Within DFT-PBEsol, a neutral Mg_{In} center in In2 Mg1 (I4/mmm) (27-atom supercell, Mg-rich conditions) is found to have a formation energy of -0.3 eV. Within DFT-r2SCAN, a neutral V_{Mg} center (next to 12 Mg) in In1 Mg7 (Fm3̄m) (64-atom supercell, Mg-rich conditions) (remark: doubtful) is found to have a formation energy of 1.1 eV. Within DFT-r2SCAN, the (101) Al2 Ru3 W1 surface (P4/mmm) (11.4 Å thick layer) is found to have a mean distance to the nearest neighbour of 2.532 Å, a distance between the film's outermost nuclei of 10.19 Å and a shortest distance between two atoms of 2.422 Å. Within MACE-MPA-0 (machine-learned potential), Ba3 Nb4 O15 Sr2 (P3m1) is found to have a volume of 15 Å³ per atom.